Computed values

- AgCsCuRbTe<sub>2</sub> (P-6m2), superlattice period 2 + 2: HSE06 cell volume per atom 35.0 Å3/atom